An Al-on-Hf substitution in m-HfO2 (charge +1, spin 1, about C1 symmetry, nucleus: O with 1 Al at 1.99 Å and 3 Hf at 2.20 to 2.55 Å, 3.07 Å from the atom with the most spin) was studied in hybrid DFT (HSE06) (remark: a lower, rearranged state exists), where its Np↑ − Np↓ in the atom's PAW sphere equals 0.074 electrons.